crystal & space group & system & theory & remark & result \\
\hline
NiAl & Pm-3m, #221 & randomly distributed substitutional Cl on Ni sites, 11.8 per 100 lattice sites, or 24% of the Ni sites & r2SCAN on PBEsol geometries & the lattice partly rebuilt itself on relaxing; a cell changed shape, which a film might not allow & N(EF) 0.30 states/(eV atom) \\
amorphous mixed oxide of indium, gallium and zinc in the atomic proportions 2:1:1 & - & O atom (bonded to 2 In and 1 Zn; to 3 In and 1 Zn without the defect; 2.66 Å from the defect) at interstitial H (charge -1; as a hydroxyl; nearest metals Zn at 2.6 Å, In at 2.7 Å, In at 3.0 Å, In at 3.1 Å and In at 3.1 Å) & LAK on r2SCAN geometries & such values missed their lab check; a learned potential made the glass; metals trap two of the electrons, and in HSE06 such forms are almost never as stable as charge +1; includes a lasting rearrangement of the glass & C_Q (e²qQ/h) of ¹⁷O -3.57 MHz \\
Ta2O5 in the amorphous state & - & reaction Ta-O + H2S → Ta-SH + H-O of one molecule with one Ta-O bond, at one 1.9 Å bond picked as typical, with the attacked Ta bonded to 6 O, and the leaving O to 2 Ta at an angle of 141° to the bond & r2SCAN+rVV10 & a learned potential made the glass & calculated supercell bandgap at the Γ point prior to insertion of the molecule 3.70 eV; calculated supercell band gap at Γ with the unreacted molecule nearby 3.54 eV \\
In_2 on clean TiC(100) & - & lowest form found, unreacted with the surface & PBEsol & the same calculation in r2SCAN+rVV10 missed its lab check & energy gain per atom on clustering of isolated adatoms (positive if clustering is favourable) 0.08 eV; detachment energy of one atom to an isolated adatom 0.17 eV; per-atom atomization energy of the supported cluster, to free atoms and the bare surface 2.36 eV \\
reaction SiI(CH3)2(N(CH3)2)(g) + HI(g) → SiI2(CH3)(N(CH3)2)(g) + CH4(g) & - & - & r2SCAN-D4//ωB97X-D3(BJ) & the same calculation in ωB97M-V missed its lab check on activation energies & ΔH‡ (298 K, singlet path, vs. separated reactants) 154.9 kJ/mol \\
gas-phase GeH2Cl2 + AlH3 ligand-exchange product complex before dissociation into GeH3Cl and AlH2Cl & - & singlet & r2SCAN-D4//ωB97X-D3(BJ) & not checked against measurements & H − H(separated reactants) at 298 K -144.8 kJ/mol \\
Si0.5Ge0.5(100) p(2×2) buckled-dimer surface with 6.5 O atoms nm⁻² adsorbed on the initially clean surface & - & removal of one surface atom as SiO(g), 1.23 nm² cell & rev-vdW-DF2//r2SCAN+rVV10 & not checked against measurements; a rebuilt layer, which a real surface needn't reach; an upper bound; one random arrangement of the alloy & ΔE_removal at the most favorable site found, with any ligands drawn from the surface 2.91 eV \\
SiMe3Cl adsorbed on bare β-Si3N4(10-10) & - & coverage 0.76 per nm², reacted: split into SiC3H9 (on N) and Cl (on Si), 1 Si-Cl bond opened & RPBE-D3//r2SCAN+rVV10 & not checked against measurements; other products may be lower & reactive chemisorption energy, gas-phase reference (negative = exothermic) -3.57 eV \\
Ta2AlC & P63/mmc & Pd migration by the vacancy mechanism, on Al's site, paired with a vacancy of Al & r2SCAN & - & magnetic moment of the palladium atom in the minimum-energy configuration 0 μB; defect relaxation volume in the ground state 1.7 Å³; d_min(Pd-Ta) in the lowest-energy configuration 2.87 Å; d_min(Pd-Al) in the lowest-energy configuration 2.95 Å \\
single tungsten adatom on copper (110) subjected to 1.5% in-plane biaxial compression & - & - & transition-state theory on PBEsol with r2SCAN+rVV10's prefactor & not checked against measurements; the adatom is metastable, as it's lower once it enters or rearranges the surface; the adatom is partly embedded, or the surface buckles under it & single-path hopping rate in the second most favourable direction at 25 °C 5.6e-28 s⁻¹; single-path hopping rate in the second most favourable direction at 100 °C 6.2e-20 s⁻¹; single-path hopping rate in the second most favourable direction at 250 °C 9.2e-11 s⁻¹; single-path hopping rate in the second most favourable direction at 400 °C 1.1e-05 s⁻¹ \\
Ga-Zn-O in the amorphous phase (Ga:Zn at. ratio 1:5) & - & O atom (bonded to 4 Zn; 3.50 Å from the defect) at interstitial H (charge -1; as a hydroxyl; nearest metals Zn at 2.3 Å, Zn at 2.5 Å, Zn at 2.8 Å, Zn at 3.0 Å and Zn at 3.4 Å) & r2SCAN & not checked against measurements; a learned potential made the glass; metals trap two of the electrons, and in HSE06 such forms are almost never as stable as charge +1; includes a lasting rearrangement of the glass; without the cell's charged background, about 0.2 eV higher per unit of positive charge; with the core hole its sign may differ & initial-state O 1s core-level shift (CLS) from the mean O binding energy in the defect-free film -0.01 eV; O 1s BE shift (initial state only, same atom, defective minus pristine) -0.06 eV \\
bare AlN(10-10) surface & - & N atom (in C5H16NSi2; bonded to H and 2 Si, and to Al of the surface) of reacted SiMe3(NHSiMe3) (split into C5H16NSi2 (on Al and N) and CH3 (on Al)), coverage 0.59 per nm² & PBEsol ΔSCF on r2SCAN+rVV10 geometries & its lab check passed, but had no case like this; other products may be lower & N 1s BE (vs. E_vac of the adsorbate-free surface, one-point calibration to experiment) 404.01 eV; N 1s chemical shift referenced to the substrate's own N 1s line 2.65 eV \\
m-ZrO2 & - & gallium–germanium defect pair (Ga_Zr–Ge_Zr), charge 0, spin 1/2, about C1 symmetry, nucleus: Zr with 7 O at 2.07 to 2.24 Å, 3.89 Å from the atom with the most spin & HSE06 & a lower, rearranged state exists; the isotropic part is numerically unsure by about 3 MHz; the isotropic part lacks core polarization & ⁹¹Zr Fermi contact term A_iso 0.67 MHz \\
CH3OH adsorbed on Mo(321) precovered with 3.6 N(CH3)2 per nm² & - & 1.11 nm² cell & RPBE//rev-vdW-DF2 & the same calculation in rev-vdW-DF2 missed its lab check on clean surfaces & chemisorption or physisorption energy (negative if bound) 0.67 eV; change in E_ads with respect to the pristine surface (positive = less strongly bound) 1.12 eV \\
clean ZnO(10-10) (wurtzite) & - & band of the symmetric Hf-O stretch of O bonded to Hf and three Zn (mixed with the Zn-O stretch of O bonded to Hf and three Zn; one mode per cell) at the reacting site after the step HfCl4 → HfCl3* + Cl*, 1.3 nm² cell & r2SCAN+rVV10 & the product may have lower forms & average interatomic distance in the bonds that stretch 2.013 Å; Cartesian interatomic force constant along the bond 11.7 eV/Å²; relative contribution of the named vibration to the band 54 % \\
α-quartz GeO2 & P3121 & N on O's site next to Y on Ge's site, charge 0, spin 1, about C1 symmetry, nucleus: N with 1 Ge at 1.87 Å and 1 Y at 2.56 Å, part of the defect and with the most spin & HSE06 & - & principal component of A(¹⁴N) with the smallest absolute value -27.5 MHz; nitrogen-14 hyperfine interaction tensor eigenvalue with the middle absolute value 38.7 MHz; largest-magnitude principal component of the nitrogen-14 hyperfine interaction 39.3 MHz; core contribution to A_iso(¹⁴N) -45.0 MHz \\
out-diffusion of H at the ferromagnetically ordered Co(0001) surface & - & the most weakly bound atom of an adsorbed layer of 14.7 H atoms/nm² (7 per cell), with the others left on the surface, from its most stable site 2.15 to 4.3 Å deep to that up to 2.15 Å deep, no tunneling & BEEF-vdW + harmonic transition-state theory on rescaled rev-vdW-DF2 geometries and vibrations & not checked against measurements & log10 k (k in s⁻¹) at 200 °C 6.3; log10 k (k in s⁻¹) at 300 °C 7.5; log10 k (k in s⁻¹) at 400 °C 8.3 \\
2H-MoSe2 (P63/mmc) with Sb on 6.25% of the Se sites (2.0×10²¹ cm⁻³) & - & bulk layered crystal, periodic array of neutral dopants, at the undoped r2SCAN+rVV10 lattice, no spin-orbit coupling & r2SCAN on r2SCAN+rVV10 geometries & not checked against measurements & Sb character at the bottom of the conduction band 2.2 %; Ec(minority spin) − Ec(majority spin) 0.032 eV \\
reaction Hhfac* → hfac* + H* on Al/Cu-terminated θ-CuAl2(101) & - & Hhfac: hexafluoroacetylacetone (enol), hfac: hexafluoroacetylacetonate & harmonic transition-state theory on optB88-vdW//rev-vdW-DF2 & the same calculation in rev-vdW-DF2 missed its lab check on barriers; the surface itself rearranges & log10 of the forward rate constant in s⁻¹ at 200 °C 6.9; log10 of the forward rate constant in s⁻¹ at 300 °C 7.9; log10 of the forward rate constant in s⁻¹ at 400 °C 8.6; log10 of the reverse rate coefficient in s⁻¹ per surface site at 300 °C, for unit coverages of the reacting species 1.7; log10 of the reactive sticking coefficient at 300 °C 0.0 \\
gaseous InCl2(NHtBu) & - & name: (tert-butylamido)dichloroindium & G0W0@ωB97X-D3(BJ)//ωB97X-D3(BJ) & - & binding energy of the occupied level numbered 1 from the HOMO, degenerate sets counted once 9.3 eV \\
diamond-cubic Ge & Fd-3m & C on Ge's site next to N on Ge's site, at the measured lattice, charge -2, spin 1/2, about C1 symmetry, nucleus: Ge with 4 Ge at 2.45 to 2.53 Å, 2.53 Å from the atom with the most spin & PBEsol on HSE06 geometries & probably depends on the cell's size & Voronoi atomic spin population ρ 0.053 electrons \\
AlN:Si (P6₃mc) with [Si] = 6.7×10²⁰ cm⁻³ (1.39% of Al sites) & - & periodic array of neutral dopants, at the undoped r2SCAN lattice, site symmetry m, no spin-orbit coupling & LAK on r2SCAN geometries & not checked against measurements; another form is close in energy, and other methods may prefer it & calculated ⟨E⟩ − Ev of the majority-spin impurity band in the bandgap 4.25 eV; calculated lower edge of the spin-up (majority) impurity band in the bandgap relative to EV 4.17 eV; calculated upper edge of the majority-spin impurity band in the gap, measured from the valence band maximum 4.28 eV; proportion of majority-spin in-gap impurity band states occupied by electrons 100 %; dopant (Si) contribution to the spin-majority defect band in the gap 19 %; weight of the majority-spin in-gap impurity band on the neighbors of Si 31 % \\
otherwise hydrogen-terminated Si(110) surface & - & band of the symmetric Ge-H stretch of GeH3 bonded to Si (mixed with the symmetric Ge-H stretch of GeH3 bonded to Ge; one mode per cell) at the reacting site after the step Ge2H6(g) → GeH3* + GeH3* (at two bonded surface atoms (bare Si and bare Ge)), 1.3 nm² cell & rev-vdW-DF2 & the product may have lower forms & harmonic wavenumber 2029 cm-1 \\
the aqueous cleavage of the Si-O bond of SiF-O at a corner of the prism Si6O9, on the edge between its two triangles, whose other corners bear H (a cluster model of SiO2) by HF2⁻ & - & 3 further explicit waters, etchant at 1 mol/L, associative path & ωB97M-V/C-PCM//B3LYP-D4 & this method missed its lab check & Gibbs free energy of the fourth transition state (Si-O bond cleavage) relative to the separated reactants at 25 °C 6.2 kJ/mol; Gibbs free energy of the product complex relative to the separated reactants at 25 °C -17.3 kJ/mol \\
hexagonal La2O3 & P-3m1, #164 & aluminum–strontium defect pair (Al_La–Sr_La), charge -1, atom: Sr with 7 O at 2.40 to 2.83 Å, part of the defect & r2SCAN ΔSCF & such values missed their lab check, which had only other elements & Sr 3d core-level binding energy shift relative to substitutional Sr on the La site in charge state -1 0.05 eV; initial-state contribution to the Sr 3d core-level shift relative to substitutional Sr on the La site in charge state -1 0.05 eV; Sr 3d XPS shift due to final-state effects (referenced to strontium substituting for lanthanum in the -1 charge state) 0.00 eV \\
V_N near the Si3N4/Si(001) interface & - & 0.3 Å into the amorphous Si3N4 from interface 1 & HISS & one site in one model; one charge is only metastable; the defect moves or rebonds away from this site; the same calculation in HSE06 missed its lab check & ε(+1/-1) − E_VBM, Si 2.50 eV \\
H3PO4-induced splitting of Ti(OH)2F-OTi(OH)3 (TiO2 model cluster) at its Ti–O bond under aqueous conditions & - & 3 further explicit waters, etchant at 1 mol/L, an alternative to the lowest path found, a path on which the metal first binds the new group & r2SCAN-D4/SMD//B3LYP-D4 & this method missed its lab check; the metal has fewer neighbors than in many solids, so may react far more easily than its film; the metal may hold too few waters; ωB97M-V's barriers on metals are below measured ones; forms with a further bridge, which can be much lower, were left out & ΔG‡ at 25 °C (maximum rise in G from the reactants or any prior minimum) 47.2 kJ/mol \\
C5H5N/bare InAs(110) & - & coverage 0.64 per nm², intact & r2SCAN+rVV10 & - & E_def,surf 0.09 eV; ΔE_def of the adsorbate 0.02 eV; interaction energy (E_int) of the distorted fragments, adsorbate and surface -1.36 eV; non-local dispersion part of the adsorption energy -0.30 eV \\
aqueous cleavage of the Si-C bond of Si(OH)3-C6H5 (a cluster model of a low-k film, as made or after a plasma) by F⁻ & - & 3 further explicit waters, etchant at 1 mol/L, associative path & LC-ωPBE-D3(BJ)/SMD//B3LYP-D4 & this method missed its lab check & Gibbs free energy of the reactant complex relative to the separated reactants at 25 °C 23.6 kJ/mol; activation free energy from the separated reactants to the first transition state (Si–F bond formation) at 25 °C 53.4 kJ/mol; relative Gibbs energy of the intermediate adduct (25 °C, separated reactants taken as zero) 40.3 kJ/mol; ΔG(25 °C) for separated reactants → TS2 (2 H transfers accompanying Si–C cleavage) 150.2 kJ/mol; Gibbs free energy of the product complex relative to the separated reactants at 25 °C -60.4 kJ/mol \\
zinc blende AlAs & - & aluminum-on-arsenic antisite defect (Al_As), net spin 0 μB at charge +4 and 1 μB at charge +3 & r2SCAN & one charge is never the lowest (negative U); one charge would lose its carrier to a band; from an extrapolated curve; such barriers missed their lab check, and real ones can be far lower & classical electron capture barrier at charge +4 from the configuration coordinate diagram 1.66 eV \\
rhombohedral LaAlO3 & R-3c & Re on Al's site & r2SCAN & the spin is unsure & N_unpaired (q = +4) 0.0; N_unpaired (q = +3) 1; N_unpaired (q = +2) 2; N_unpaired (q = +1) 3; N_unpaired (q = 0) 2; N_unpaired (q = -1) 1 \\
heterobilayer of parallel GaSe-type InS stacked on SnSe2 in the AbC AbbA configuration & - & sites lettered from the bottom, anions in capitals, strained to a common lattice & LDA & not checked against measurements & calculated energy gap 0.72 eV \\